| Formula | System | Theory | Remark | Log10 of the zero-point-corrected reverse rate per second (at 125 °C) | Log10 of the zero-point-corrected reverse rate per second (at 400 °C) |
|---|---|---|---|---|---|
| an O vacancy near the interface of SiO2 on Si0.75Ge0.25(001) strained to Si | 5.7 Å into the amorphous SiO2 from interface 1, total charge 0, reaction: Si-Si + HF → Si-F + H-Si | HISS + transition-state theory with a kT/h prefactor | one path at one site in one model; an end point may not be fully relaxed; not checked against measurements | -40.8 | -18.6 |
| regular C-O bond near the interface of SiO2 on 4H-SiC(1-100) | 0.4 Å into the amorphous SiO2 from interface 1, total charge 0, reaction: C-O + H2O → C-OH + H-O | r2SCAN + transition-state theory with a kT/h prefactor | one path at one site in one model; may include a change elsewhere in the stack; the products have a lower arrangement; not checked against measurements | -3.2 | 3.6 |
| Si dangling bond with two Si and one O back bonds near the Si(001)/HfSiO4 interface | 0.7 Å into the Si from interface 1, the upper (001) face of Si against HfSiO4, total charge 0, reaction: Si• + H2O → Si-OH + H | RPBE + transition-state theory with a kT/h prefactor | one path at one site in one model; the released atom ends up bonded, not free; more than one step, with one saddle converged; not checked against measurements | 4.1 | 8.0 |